Calculations on calcium cadmium arsenide (CaCd2As2) (space group #164) (-1.5% biaxial strain in (0001), no Poisson relaxation) with SevenNet-0 (machine-learned potential) yield an energy relative to the unstrained cell of 4.181 meV/atom and a mean in-plane stress, positive in tension of -1.833 GPa.
With MACE-MPA-0 (machine-learned potential), we obtain for magnesium cadmium zinc sulfide (MgCdZn4S6) (space group #160) (under biaxial strain of -0.5% in the (11-20) plane) an energy relative to the unstrained cell of 0.370 meV/atom and a mean in-plane stress, positive in tension of -0.546 GPa.
With CHGNet 0.3.0 (machine-learned potential), we obtain for HfTiNb2C2N2 (space group P3m1) (+2% uniaxial strain along [11-20], other dimensions held) an energy relative to the unstrained cell of 4.922 meV/atom and a uniaxial stress, positive in tension of 6.478 GPa.
Calculations on strontium hafnium titanium oxide (Sr2HfTiO6) (space group #38) (+2.4% axial strain along [100] at fixed cross-section) with MACE-MPA-0 (machine-learned potential) yield an energy relative to the unstrained cell of 6.546 meV/atom and a uniaxial stress, positive in tension of 6.283 GPa.
With revPBE+D3(BJ)-ATM, we obtain for h-ScN (space group #194) (uniaxial strain ε = -1% along [0001]) an energy relative to the unstrained cell of 1.436 meV/atom and a uniaxial stress, positive in tension of -3.561 GPa.
With GGA-PBE, we obtain for nitratine (NaNO3) (space group R-3c) (+0.5% uniaxial strain along [11-20]) an energy relative to the unstrained cell of 0.043 meV/atom and a uniaxial stress, positive in tension of 0.209 GPa.
With Buckingham (force field), we obtain for rutile TiO2 (space group P42/mnm) (-1.5% biaxial strain in the (110) plane) an energy relative to the unstrained cell of 8.725 meV/atom and a mean in-plane stress, positive in tension of -9.525 GPa.
Calculations on scandium aluminum nitride (Sc2AlN3) (space group #164) (uniaxial strain ε = +2% along [1-100]) with rSCAN yield an energy relative to the unstrained cell of 4.546 meV/atom and a uniaxial stress, positive in tension of 7.095 GPa.
Calculations on InGaPAs (space group P3m1) (-2% uniaxial strain along [0001]) with GGA-PBEsol yield an energy relative to the unstrained cell of 4.052 meV/atom and a uniaxial stress, positive in tension of -2.653 GPa.
With rigid-ion Morse (force field), we obtain for BaTiO3 (space group Amm2) (-1.6% biaxial strain in the (001) plane) (remark: doubtful) an energy relative to the unstrained cell of 7.382 meV/atom and a mean in-plane stress, positive in tension of -5.919 GPa.
Calculations on a 2D form of titanium tin selenide (TiSnSe4) (isotropic in-plane strain of +2%) with PET-MAD-S 1.6 (machine-learned potential) yield an energy relative to the unstrained cell of 7.409 meV/atom and a mean in-plane stress, positive in tension of 1.441 N/m.
Calculations on defect chalcopyrite CdGa2Te4 (space group #82) (+3.6% biaxial strain in (001), no Poisson relaxation) with r²SCAN+D3(BJ) yield an energy relative to the unstrained cell of 16.03 meV/atom and a mean in-plane stress, positive in tension of 2.058 GPa.
With GGA-PBEsol, we obtain for indium yttrium aluminum nitride (InY2AlN4) (space group #156) (under biaxial strain of +0.5% in the (0001) plane) an energy relative to the unstrained cell of 0.330 meV/atom and a mean in-plane stress, positive in tension of 0.732 GPa.
With PBE+D3(BJ), we obtain for ordered In0.5Ga0.5P (space group #156) (uniaxial strain ε = +3% along [11-20]) an energy relative to the unstrained cell of 6.173 meV/atom and a uniaxial stress, positive in tension of 2.797 GPa.
With GFN1-xTB (tight binding), we obtain for zinc blende BP (uniaxial strain ε = -1% along [110]) an energy relative to the unstrained cell of 1.242 meV/atom and a uniaxial stress, positive in tension of -3.372 GPa.
With GGA-PBE, we obtain for Zn2SSe (space group P63mc) (+3% biaxial strain in the (0001) plane, other dimensions held) an energy relative to the unstrained cell of 16.48 meV/atom and a mean in-plane stress, positive in tension of 3.932 GPa.